Relaxed structures from a DFT study of the aqueous cleavage of the Si-N bond of Si(OH)F2-NHSiH3 (a cluster model of silicon nitride) by HF with H3PO4; 3 further explicit waters, its parts already together

They can include metastable forms and fragments. Learned potentials proposed many of the starting structures.

The reactants' complex (3 F, 15 H, 1 N, 8 O, 1 P and 2 Si atoms, singlet), relaxed in B3LYP-D4 in a continuum of water:
30
pbc="F F F"
O 1.554 -0.246 1.616
Si 1.651 -1.755 1.045
F 3.08 -2.407 1.384
F 0.67 -2.623 1.977
N 1.342 -1.891 -0.596
Si 1.71 -3.155 -1.732
F -2.097 3.51 -0.316
O -1.958 -0.485 0.243
P -1.747 0.135 -1.185
O -2.352 -0.957 -2.154
O -0.319 0.355 -1.546
O -2.664 1.379 -1.343
O -0.348 3.079 1.245
O 1.449 1.753 -0.113
O -0.919 0.738 2.326
H -0.022 0.331 2.326
H 2.196 2.109 -0.618
H 2.638 -2.677 -2.787
H 2.344 -4.265 -0.982
H 0.471 -3.637 -2.391
H 0.842 1.299 -0.757
H -2.399 2.29 -0.893
H -3.288 -1.183 -2.011
H 0.782 -1.113 -0.982
H -0.646 2.283 1.779
H 0.423 2.717 0.704
H -1.598 0.018 1.04
H -1.149 3.3 0.539
H 1.662 0.525 0.986
H -1.309 0.569 3.198

The products' complex (3 F, 15 H, 1 N, 8 O, 1 P and 2 Si atoms, singlet), relaxed in B3LYP-D4 in a continuum of water:
30
pbc="F F F"
O 3.073 -1.949 0.171
Si 2.525 -0.682 1.111
F 2.403 -0.876 2.728
F 4.087 -0.045 1.298
N -1.986 1.782 1.152
Si -1.68 0.667 2.572
F 0.934 -1.309 0.955
O 0.326 -0.434 -2.917
P -0.735 0.002 -1.858
O -2.016 0.419 -2.473
O -0.124 1.186 -1.008
O -0.948 -1.207 -0.863
O 1.931 -2.314 -2.296
O -3.984 0.924 -0.588
O 1.977 0.746 0.418
H 4.033 -1.957 0.036
H -1.219 1.742 0.451
H -2.709 1.015 3.569
H -1.837 -0.697 2.045
H -0.313 0.962 3.036
H 2.671 -2.366 -2.922
H 0.995 -1.175 -2.65
H -3.36 0.758 -1.335
H 0.729 0.999 -0.481
H -0.24 -1.317 -0.176
H 2.348 -2.201 -1.406
H -2.849 1.517 0.599
H -4.59 1.61 -0.906
H 2.651 1.434 0.31
H -2.09 2.767 1.427

An intermediate (3 F, 15 H, 1 N, 8 O, 1 P and 2 Si atoms, singlet), relaxed in B3LYP-D4 in a continuum of water:
30
pbc="F F F"
O -0.245 -1.661 0.563
Si -0.608 -0.492 -0.781
F -1.095 -1.79 -1.712
F -0.848 0.598 -2.058
N 1.202 -0.775 -1.42
Si 2.567 0.181 -0.703
F -2.186 -0.244 -0.207
O 0.035 0.78 0.251
P -0.392 1.972 1.138
O 0.206 3.279 0.516
O 0.036 1.836 2.555
O -1.969 2.11 0.981
O -0.167 3.269 -2.056
O 0.232 -0.862 2.974
O -1.494 -3.943 0.74
H -0.081 -1.332 1.515
H 1.189 -0.628 -2.438
H 2.625 -0.092 0.742
H 3.789 -0.332 -1.365
H 2.371 1.6 -1.041
H -0.389 2.322 -2.183
H 1.408 -1.777 -1.316
H 0.083 3.346 -0.493
H -2.419 -3.878 0.45
H 0.657 3.406 -2.549
H -2.374 1.299 0.598
H -0.458 -1.151 3.591
H 0.167 0.126 2.949
H -0.739 -2.541 0.591
H -1.104 -4.626 0.17

An intermediate (3 F, 15 H, 1 N, 8 O, 1 P and 2 Si atoms, singlet), relaxed in B3LYP-D4 in a continuum of water:
30
pbc="F F F"
O 0.283 -1.727 0.91
Si -0.513 -1.082 -0.514
F -1.123 -2.592 -0.926
F -1.191 -0.395 -1.925
N 1.082 -1.472 -1.569
Si 2.522 -0.383 -1.421
F -1.949 -0.683 0.355
O 0.216 0.485 -0.124
P -0.109 1.862 0.478
O 0.347 2.963 -0.538
O 0.526 2.078 1.81
O -1.695 1.987 0.526
O -0.499 2.137 -2.87
O -2.172 -0.457 3.165
O 0.4 -0.301 2.955
H 0.029 -2.636 1.126
H 0.8 -1.523 -2.556
H 2.902 -0.279 -0.003
H 3.603 -1.054 -2.183
H 2.2 0.908 -2.049
H -0.747 1.215 -2.642
H 1.366 -2.431 -1.335
H 0.057 2.74 -1.487
H 0.544 0.641 2.615
H 0.218 2.052 -3.518
H -2.133 1.109 0.551
H -2.282 -0.672 2.218
H -2.524 -1.221 3.648
H 0.428 -0.929 2.096
H -0.587 -0.341 3.206

An intermediate (3 F, 15 H, 1 N, 8 O, 1 P and 2 Si atoms, singlet), relaxed in B3LYP-D4 in a continuum of water:
30
pbc="F F F"
O -0.853 -0.6 -1.692
Si -0.133 0.834 -1.01
F -0.724 1.878 -2.19
F 1.284 0.555 -1.922
N 0.795 2.353 -0.202
Si -0.011 3.201 1.178
F -1.461 1.15 -0.013
O 0.427 -2.174 1.869
P 1.008 -1.577 0.566
O 0.523 -2.371 -0.679
O 0.609 -0.117 0.384
O 2.541 -1.737 0.747
O -2.099 -2.072 2.015
O -3.186 -1.457 -0.449
O 3.733 -0.321 -1.034
H -2.497 -1.84 1.139
H 1.723 2.029 0.095
H 0.939 4.244 1.632
H -1.245 3.83 0.676
H -0.242 2.228 2.258
H -3.585 -2.237 -0.868
H 3.091 -1.22 0.047
H -0.109 -1.721 -1.253
H 0.986 3.029 -0.953
H -0.613 -2.134 1.94
H -2.375 -1.363 2.618
H 2.948 0.063 -1.48
H -3.911 -0.816 -0.373
H -1.748 -0.797 -1.336
H 4.188 -0.842 -1.714

An intermediate (3 F, 15 H, 1 N, 8 O, 1 P and 2 Si atoms, singlet), relaxed in B3LYP-D4 in a continuum of water:
30
pbc="F F F"
O -0.333 1.555 -1.312
Si -0.222 1.975 0.311
F -1.889 1.599 0.487
F -0.549 3.53 0.692
N 0.176 0.817 1.553
Si -0.956 0.269 2.78
F 1.44 2.395 0.111
O 1.843 -3.451 -0.803
P 1.051 -2.085 -0.9
O -0.211 -2.361 -1.64
O 0.885 -1.644 0.593
O 1.918 -1.021 -1.634
O -3.63 -0.269 -0.483
O 3.375 0.535 -0.254
O -1.747 -0.409 -2.217
H -1.204 0.397 -1.909
H 0.596 -0.695 0.809
H -1.702 1.38 3.418
H -1.919 -0.696 2.204
H -0.146 -0.418 3.816
H 4.127 0.891 -0.753
H 2.702 -3.412 -0.346
H -1.155 -1.224 -2.013
H 1.125 0.935 1.915
H -3.139 0.391 0.05
H -3.699 -1.054 0.083
H 2.776 1.296 -0.093
H 2.545 -0.42 -1.074
H 0.491 1.639 -1.816
H -2.548 -0.447 -1.576

An intermediate (3 F, 15 H, 1 N, 8 O, 1 P and 2 Si atoms, singlet), relaxed in B3LYP-D4 in a continuum of water:
30
pbc="F F F"
O 0.513 2.106 -1.231
Si 0.266 2.455 0.388
F -1.297 2.996 0
F 0.673 3.954 0.906
N -0.399 1.29 1.519
Si -2.02 1.434 2.188
F 1.875 1.925 0.773
O -0.563 -3.214 -0.896
P -0.441 -1.674 -0.908
O -1.592 -1.193 -1.798
O -0.558 -1.206 0.568
O 0.899 -1.188 -1.505
O 1.19 -4.561 0.366
O 2.742 -0.529 0.066
O -1.499 1.11 -2.681
H -0.767 1.553 -2.169
H -0.463 -0.209 0.816
H -2.317 2.787 2.716
H -3.03 1.063 1.174
H -2.091 0.465 3.311
H 3.598 -0.455 -0.386
H 0.151 -3.743 -0.37
H -1.57 -0.182 -2.178
H 0.289 0.974 2.208
H 1.072 -4.499 1.328
H 2.08 -4.208 0.2
H 2.522 0.38 0.371
H 1.68 -0.933 -0.855
H 1.365 1.703 -1.453
H -2.308 1.6 -2.466

An intermediate (3 F, 15 H, 1 N, 8 O, 1 P and 2 Si atoms, singlet), relaxed in B3LYP-D4 in a continuum of water:
30
pbc="F F F"
O -0.728 -0.364 2.251
Si 0.46 -1.526 2.324
F 0.164 -3.1 2.609
F 0.78 -1.245 3.936
N 0.103 -1.863 0.458
Si -1.608 -2.223 -0.033
F 2 -1.162 1.905
O 0.779 0.516 -0.948
P 0.297 1.855 -0.491
O -0.238 2.804 -1.6
O 1.413 2.73 0.171
O -0.906 1.717 0.528
O -0.189 -0.431 -3.357
O 2.996 1.522 1.82
O -1.831 1.712 -3.274
H -0.941 0.067 3.095
H 0.72 -2.626 0.151
H -1.536 -3.07 -1.242
H -2.268 -2.933 1.078
H -2.252 -0.931 -0.325
H -0.85 0.943 1.151
H 0.421 -1.028 -0.084
H -0.905 2.396 -2.274
H 2.024 2.249 0.83
H -0.571 -1.315 -3.251
H 0.189 -0.196 -2.477
H 2.742 0.584 1.889
H 2.913 1.873 2.721
H -1.851 2.178 -4.125
H -1.328 0.87 -3.437

An intermediate (3 F, 15 H, 1 N, 8 O, 1 P and 2 Si atoms, singlet), relaxed in B3LYP-D4 in a continuum of water:
30
pbc="F F F"
O 0.044 -1.819 1.582
Si 0.281 -2.03 -0.07
F 1.276 -3.378 0.216
F -0.799 -2.98 -0.849
N 1.551 -1.202 -0.946
Si 1.237 -0.178 -2.343
F 0.78 1.964 1.662
O -2.738 0.23 0.96
P -2.168 -0.004 -0.404
O -3.157 -0.966 -1.183
O -0.753 -0.597 -0.39
O -2.105 1.286 -1.288
O -0.589 3.123 -0.321
O 2.543 0.615 0.802
O -0.844 0.325 2.651
H -0.205 1.043 2.308
H 2.165 -0.104 0.171
H 0.112 -0.67 -3.172
H 0.977 1.218 -1.932
H 2.478 -0.209 -3.158
H 2.983 0.153 1.538
H -1.509 2.033 -0.914
H -2.872 -1.221 -2.078
H 2.377 -1.791 -1.076
H -0.074 2.73 0.426
H -1.109 3.841 0.073
H -1.681 0.377 2.053
H 1.727 1.235 1.206
H 0.503 -2.465 2.141
H -0.431 -0.557 2.336

An intermediate (3 F, 15 H, 1 N, 8 O, 1 P and 2 Si atoms, singlet), relaxed in B3LYP-D4 in a continuum of water:
30
pbc="F F F"
O -0.822 2.421 -0.677
Si -1.61 0.991 -0.443
F -3.174 0.954 0.027
F -2.059 0.814 -2.047
N -1.149 1.126 1.438
Si -1.36 -0.357 2.457
F -3.68 -2.569 -0.826
O -1.351 -2.64 -1.615
P -0.286 -1.64 -1.33
O 0.271 -1.036 -2.654
O -0.772 -0.466 -0.412
O 0.884 -2.294 -0.522
O 1.729 1.474 1.738
O 2.668 -0.523 0.159
O 2.214 0.597 -2.306
H -0.825 2.748 -1.589
H -0.148 1.396 1.504
H -1.61 0.106 3.839
H -2.511 -1.125 1.948
H -0.103 -1.122 2.381
H 3.53 -0.834 0.475
H -2.741 -2.579 -1.132
H 1.054 -0.372 -2.564
H -1.664 1.917 1.842
H 1.983 1.428 2.674
H 2.363 0.17 0.8
H 2.551 0.256 -1.442
H 1.602 -1.647 -0.209
H 2.077 2.326 1.426
H 2.94 0.478 -2.938

The reactants' complex (3 F, 15 H, 1 N, 8 O, 1 P and 2 Si atoms, singlet), relaxed in B3LYP-D4 in a continuum of water:
30
pbc="F F F"
O 1.584 -0.306 0.703
Si 1.466 -1.91 0.732
F 2.664 -2.434 1.661
F 0.165 -2.382 1.564
N 1.428 -2.63 -0.786
Si 1.7 -1.969 -2.379
F -1.137 4.305 -0.216
O -1.838 0.579 0.928
P -1.547 0.811 -0.601
O -2.388 -0.268 -1.346
O -0.082 0.822 -0.893
O -2.271 2.124 -1.072
O 0.527 3.842 1.426
O -2.076 -2.71 -0.569
O 0.172 1.36 2.432
H 0.865 0.754 2.089
H -1.575 -2.728 0.264
H 0.424 -1.712 -3.092
H 2.448 -0.702 -2.231
H 2.488 -2.944 -3.17
H -1.527 -3.209 -1.196
H -1.838 2.971 -0.768
H -2.24 -1.234 -1.049
H 1.147 -3.615 -0.787
H 0.421 2.933 1.819
H -0.397 4.089 0.502
H -1.112 0.882 1.559
H 1.411 3.856 1.024
H 0.971 0.183 0.058
H 0.146 1.24 3.394
